First-principles data

tetragonal MgNa2SiSe4 in I-42m by HISS+SOC -> electron band mass 0.26 mₑ
BaSnF6 in R-3m, +1% uniaxial strain along [11-20] by DFT-r2SCAN -> average volume per atom 15.2 Å^3/atom